DFT results

Within GGA-PBE, CsB6 (cesium boride) [Pm-3m] is found to have a G of 102.2 GPa and an E-modulus of 242 GPa.